Task: estimate the HSE06 on r2SCAN geometries result for an O atom (bonded to 1 In and 2 Zn; 3.52 Å from the defect) at an O vacancy (charge 0; the missing O was bonded to 2 In and 2 Zn; nearest metals In at 2.0 Å, Zn at 2.0 Å, Zn at 2.1 Å, In at 2.4 Å and Zn at 3.4 Å) in amorphous In-Zn-O with In:Zn = 1:2 (remark: such values missed their lab check; a learned potential made the glass; it may ionize in a larger cell).
Answer: ¹⁷O quadrupole coupling C_Q (eQV_zz/h) 5.04 MHz

Task: estimate the rev-vdW-DF2 result for cyclo[CH(O)CH2CH2CHCHCH] adsorbed on Ru(10-15).
Answer: Bader net charge Q_ads -0.81 e, work-function difference between the surface with and without the adsorbate, one adsorbate per 1.35 nm² -0.60 eV and top harmonic vibrational frequency of the adsorbed species 3058 cm-1

Task: estimate the ωB97M-V//ωB97X-D3(BJ) result for gaseous SnH(NH2)2 (name: diamidohydridotin).
Answer: Sn(5p) character of the attached electron's orbital at the anion's equilibrium geometry 53 %, Sn(5s) character of the attached electron's orbital at the anion's equilibrium geometry 24 %, H(1s) character of the attached electron's orbital at the anion's equilibrium geometry 11 %, N(2p) character of the attached electron's orbital at the anion's equilibrium geometry 9 % and r_rms (added-electron orbital, anion at its optimized geometry) 1.9 angstrom

Q: What does PBE0-D3(BJ) on r2SCAN+rVV10 geometries give for one Xe atom in organosilicate glass (SiCOH) with CH3/Si = 1 (Si22C22O33H66 model) (deepest energy well in a single cell, centered 2.68 Å from the closest atom of the undisturbed matrix, with a closest contact of 3.07 Å between Xe and H) (remark: not checked against measurements; the glass is a bond-switching model)?
A: The gas insertion energy E_ins (w.r.t. the free gas, negative for binding) is -0.31 eV.

Task: estimate the RPBE//rev-vdW-DF2 result for CH3NC adsorbed on the TiSi2 (131) facet terminated by silicon and titanium (C54 structure, a axis shortest, c axis longest) (remark: the same calculation in rev-vdW-DF2 missed its lab check).
Answer: formation energy taking CH4(g), NH3(g) and H2(g) as reference states 2.89 eV

Q: What does r2SCAN+rVV10 give for the reaction HfCl4 → HfCl3* + Cl* at a full inhibitor layer of butylamine (bound by BuNH2 → C4H10N* + ½ H2; 6.1 per nm²), less one molecule per cell, on bare tungsten(110) (1.48 nm² surface unit cell) (remark: not checked against measurements; from a constrained structure, not a true saddle; the inhibitors move aside, over an unknown barrier; the top may be a constrained point on the way into the layer)?
A: The apparent activation energy relative to the separated reactants is 1.58 eV and the ΔE_TS, inhibited minus uninhibited surface, each at its best site is 4.60 eV.

Task: estimate the HSE06 result for an interstitial tungsten atom (W_i) in monoclinic zirconia.
Answer: d_NN(W–O) at q = +6 1.87 angstrom, d_NN(W–O) at q = +5 1.90 angstrom, d_NN(W–O) at q = +4 1.86 angstrom, d_NN(W–O) at q = +3 2.04 angstrom, d_NN(W–O) at q = +2 2.05 angstrom and d_NN(W–O) at q = +1 2.08 angstrom

Task: estimate the r2SCAN result for layered hexagonal (held flat) AlN with Zn on 33.3% of the cation sites and V on 16.7% of the cation sites (stress-free, one quasi-random Al24Zn16V8N48 cell) (remark: not checked against measurements).
Answer: a-axis lattice constant 3.324 angstrom and unit-cell edge c 4.368 angstrom

Q: What does HSE06 give for a substitutional aluminum impurity at the lanthanum site (AlLa) in hexagonal lanthanum oxide (P-3m1) (charge -1, spin 1/2, about Cs symmetry, nucleus: La with 7 O at 2.41 to 2.94 Å, with the most spin, mean of 2 alike) (remark: hardly checked against measurements for such a metal; the cell is far too small for this state; the orbital term is left out, and may be large; the isotropic part lacks core polarization)?
A: The ¹³⁹La A-tensor principal component (smallest in magnitude) is 10.8 MHz, the middle eigenvalue of the ¹³⁹La hyperfine interaction tensor (ordered by absolute value) is 11.3 MHz and the lanthanum-139 principal hyperfine constant A_zz (largest in magnitude) is 37.5 MHz.

Q: What does r2SCAN give for an In atom (bonded to 4 O and 1 H; to 5 O without the defect; 1.76 Å from the defect) at an O vacancy holding one H (charge -1; as H on metal; the missing O was bonded to 2 In and 1 Ga; nearest metals Ga at 1.8 Å, In at 1.8 Å, In at 2.0 Å, Ga at 3.2 Å and Ga at 3.2 Å) in amorphous oxide with a metal composition of In:Ga:Zn = 1:3:2 (remark: not checked against measurements; a learned potential made the glass; it may ionize in a larger cell; metals trap two of the electrons, and in HSE06 such forms are almost never as stable as charge +1; without the cell's charged background, about 0.2 eV higher per unit of positive charge; with the core hole its sign may differ)?
A: The initial-state chemical shift of the In 1s binding energy from its mean in the defect-free film is 0.24 eV and the In 1s binding energy shift without final-state effects, relative to the same atom in the absence of the defect is 0.31 eV.

Q: What does r2SCAN ΔSCF on HSE06 geometries give for a Si atom (bonded to 3 O at 1.71 to 1.87 Å; 1.6 Å from the defect's centre; 2.1 Å into the amorphous SiO2 from the interface) at an O vacancy (charge -2; 3.1 Å into the amorphous SiO2 from the interface) in a stack of amorphous HfO2 on amorphous SiO2 (remark: atoms' shifts narrowly missed their lab check; one small model of the interface; the frozen core made Si's shifts 12% too large in test molecules)?
A: The E_B − ⟨E_B⟩ for Si 2p (average taken inside the amorphous SiO2 without the defect) is -3.02 eV.

Task: estimate the r2SCAN+rVV10//rev-vdW-DF2 result for atomic chlorine adsorbed on molybdenum (321) with chlorine preadsorbed at 7.2 atoms/nm² (1.11 nm² surface supercell) (remark: the same calculation in rev-vdW-DF2 missed its lab check on clean surfaces).
Answer: binding energy to the surface (negative if bound) -4.10 eV and ΔE_ads relative to the clean surface (positive = weaker adsorption) 0.80 eV

Task: estimate the HSE06 on r2SCAN geometries result for an O atom (neighbours In at 2.11 Å (which has 5 O), Ga at 2.14 Å (5 O), In at 2.20 Å (6 O), In at 2.36 Å (4 O); 3.3 Å from the defect) at an O vacancy holding one H (charge 0; as H on metal; the missing O was bonded to 1 In and 2 Ga; nearest metals In at 1.8 Å, Ga at 1.9 Å, Ga at 2.4 Å, Zn at 2.8 Å and In at 3.0 Å) in amorphous In-Ga-Zn oxide (In:Ga:Zn = 2:3:1) (remark: not checked against measurements; a learned potential made the glass; this form is never the stable one in HSE06).
Answer: ¹⁷O isotropic hyperfine coupling constant -71.4 MHz, smallest-magnitude principal value of the ¹⁷O hyperfine tensor -58.6 MHz, oxygen-17 principal hyperfine parameter A of intermediate magnitude -58.9 MHz and oxygen-17 principal hyperfine parameter A of largest magnitude -96.6 MHz

Q: What does HSE06-D3(BJ)//r2SCAN+rVV10 give for the reaction MoCl5 → MoCl4* + Cl* at a full inhibitor layer of 3-hexyne (bound by hexyne + H* → C6H11*; 2.7 per nm²) on Mo native oxide, modeled as a-MoO3 with 4.1 OH/nm² (1.46 nm² surface unit cell) (remark: not checked against measurements; an unconfirmed saddle; its electronic state is in doubt; may be too low, as electrons probably enter the slab's coarsely sampled conduction band; one patch of a glass that a learned potential made)?
A: The apparent activation energy relative to the separated reactants is -0.90 eV and the ΔE_TS, inhibited minus uninhibited surface, each at its best site is -0.48 eV.

Q: What does r2SCAN ΔSCF give for a nitrogen–carbon defect pair (NO–CAl) in corundum (alumina) (charge -2, atom: N with 1 C at 1.22 Å and 3 Al at 1.91 to 2.10 Å, part of the defect) (remark: such values missed their lab check)?
A: The N 1s BE shift referenced to the nitrogen-on-oxygen defect with charge -1 is 2.85 eV, the initial-state term of ΔE_B(N 1s) (reference: N on the O site, defect charge -1) is 2.71 eV and the N 1s XPS shift due to final-state effects (referenced to nitrogen substituting for oxygen in the -1 charge state) is 0.14 eV.

Task: estimate the harmonic transition-state theory on RPBE//rev-vdW-DF2 result for the reaction AlCl* → Al* + Cl* on Al/Ni-terminated NiAl(110) precovered with 10.7 O per nm² (0.94 nm² surface supercell) (remark: the surface itself rearranges; any barrier to entering the layer is left out; only an estimate, as no saddle converged).
Answer: log₁₀ of the reaction probability per gas-surface collision at 300 °C, without blocking by the layer 0.0